Crystal; Symmetry; System; Functional; Remark; Total spin moment per cell [μ_B]; Largest atomic spin magnetic moment [μ_B]
NbO; Pm-3m; Er substituting for Nb, 1 in 12; DFT-PBEsol; -; 2.423; 2.567
gillardite (H6Cu3NiO6Cl2); -; V(O)^{×} center, 36-atom host supercell; DFT (LDA); doubtful: the moment doesn't fit the electron count, so bands are partly filled on this k-mesh; 3.16; 1.401
ordered In0.75Al0.25P0.25Sb0.75; Pmm2, #25; P(i)^{×} center, 32-atom host supercell; DFT-r2SCAN; -; 1; 0.217
Al3NP2; P-4m2; Te substituting for P (site 3 of 3), 1 in 16; AK13; doubtful; 0.117; 0.003
Rb2TeBr4I2; I4/m, #87; Se(Br) center, 1/20 substitution; mBEEF; -; 1.002; 0.500
Al3B2N5; R3m, #160; V(N)^{×} center (site 2 of 5), 40-atom host supercell; DFT-r2SCAN; doubtful; 0.125; 0.012
Ba2CN2Br2; C2/m, #12; Se(Br) center, 1/8 substitution; PBEsol+D3; -; 1; 0.724
Pb3O4; P42/mbc; Cr substituting for Pb (6-fold site), 1 in 12; DFT-PBEsol; -; 2; 1.670